Simulation summary

* Na3Sr3GaP4 in P63mc, no. 186: r²SCAN+rVV10 modulus of rigidity 27 GPa, modulus of elasticity in tension 66 GPa
* CuAu-ordered InAlAs2 in P-4m2: HSE computed min. direct gap 1.53 eV
* BaSn(BO3)2 in R-3, no. 148: HSE magnetization M 0.00 μ_B/atom
* Zr3IrN in Cmcm, no. 63: r²SCAN modulus of rigidity 83 GPa, modulus of elasticity in tension 215 GPa
* AgCoF5 in C2/c, no. 15: r²SCAN+U (remark: without scattering by spins) r2SCAN+U phonon thermal conductivity in the a direction at room temperature from Boltzmann transport theory 2.28 W/m-K, b-axis κL at room temperature from the phonon BTE with r2SCAN+U 2.19 W/m-K, c-axis lattice thermal conductivity at room temperature from the Boltzmann transport equation with r2SCAN+U 2.20 W/m-K, r2SCAN+U Boltzmann-transport lattice thermal conductivity κl along the highest-κ direction at room temperature 2.61 W/m-K, average lattice thermal conductivity of the isotopically pure crystal at room temperature (BTE, r2SCAN+U) 2.04 W/m-K
* Pb2As3O6Br in P21/m, no. 11, gap: G0W0, wavelength: 248, period: 100, width: 30, height: 150: r²SCAN+rVV10 with the gap of G₀W₀@r²SCAN, with independent particles optical constant n of the film at a wavelength of 248 nm 2.48, film k at 248 nm 0.01
* La5Pd5Cu2 in C2/m, no. 12: r²SCAN mean atomic volume 23.5 Å3/atom
* bunsenite (NiO), temperature: 300: Boltzmann equation in the hybrid HSE06 (remark: without scattering by spins) direction-averaged lattice thermal conductivity κ_lat at room temperature from the HSE06 phonon BTE 39.92 W/m-K, HSE06 Boltzmann-transport lattice thermal conductivity κl along the poorest-conducting direction at room temperature 39.92 W/m-K, κph anisotropy ratio (max/min, 300 K, HSE06-BTE) 1.00; vs measured: thermal conductivity = 0.37 W/(cm K) (single crystal, 310 K)
* Ba2TeI2 in R-3m, no. 166: HSE06+D3 computed min. direct gap 3.70 eV, crystallographic density Dx 4.78 g cm⁻³, decomposition energy (negative if stable) 80 meV per atom
* Mg2ZnO3 in P-3m1, no. 164: Boltzmann equation in r²SCAN wave-like tunneling fraction of the lattice thermal conductivity at room temperature from the Boltzmann transport equation with r2SCAN 3.96 %, r2SCAN Boltzmann-transport lattice thermal conductivity anisotropy (highest/lowest direction) at room temperature 1.59, lowest directional κL at room temperature (r2SCAN, phonon BTE) 9.01 W/m-K, mean relative phonon linewidth at room temperature (BTE, r2SCAN) 1.92 %, avg. lattice thermal conductivity (LTC) at room temperature with the r2SCAN meta-GGA 12.54 W/m-K
* Sc6Ni2Pd in Immm, no. 71: r²SCAN bandwidth of hyperbolic dispersion 0.00 eV, CIE 1976 a,b chroma 5, L* value 78, a* value 1, CIELAB b* 4, smallest principal value of ħω_p 1.61 eV
* ordered Mg0.5Hg0.5Te in I-42d, no. 122: r²SCAN modulus of rigidity 14 GPa, modulus of elasticity in tension 36 GPa